DFT results

BaRuB (space group P4/nmm)
functional: LDA
density: 5.60 g/cm³
energy above competing phases: 22 meV/atom
states at Fermi level: 1.06 per eV per atom

Cu2Cr3TiS8 (space group R-3m)
functional: r2SCAN
largest atomic moment: 2.70 μB
magnetisation: 0.39 T
size of the spin polarisation at Fermi level: 75 %
lead of parallel spins over the best other order: 6 meV per magnetic atom